Calculated properties

compound, case, method, work function [eV]
SnGa, "(100) film, about 11 Å thick", PBE, 4.03
(11-20) WC-type MoP surface, 8.0 Å film, revPBE, 4.50